Simulation summary

α-cristobalite SiO2(101) surface with 4.9 single silanol groups per nm², band of the O-H stretch of hydrogen-bonded OH bonded to Si (one mode per cell) at the reacting site before the step Hf-O-H* + Zr(NMe2)4 → Hf-O-Zr(NMe2)3* + HNMe2 (earlier: HfCl4 binds at O-H and loses Cl as HCl, then H2O replaces the grafted group's Cl with OH, releasing HCl (three times)), cell area 1.6 nm²
functional: r2SCAN+rVV10
mean length of the stretching bonds: 0.982 Å
Cartesian force constant between the bond's two atoms (along the bond): 39.9 eV/Å²
hydrogen-bond length from H to O: 1.77 Å